First-principles data

Crystal; System; Method; Remark; Bader effective charge of hafnium in the ground state [e]; Final-state Bader charge of Hf, including the core-hole charge [e]
hydroxylated (-111) face of monoclinic-phase HfO2 bearing 2.3 terminal and 2.3 bridging OH groups per square nanometer; "surface Hf atom (bonded to 6 O, and to O of the adsorbate; 1.8 Å below the adsorbate-free surface's top heavy atom) beside the adsorbed product of the step O-SiH2(NEt2)* + H2O → O-SiH2(OH)* + HNEt2 (earlier: SiH2(NEt2)2 binds at O-H and loses NEt2 as HNEt2), adsorption density 0.76 nm⁻²"; r²SCAN on r²SCAN+rVV10 geometries; the product may have lower forms; 2.67; 2.82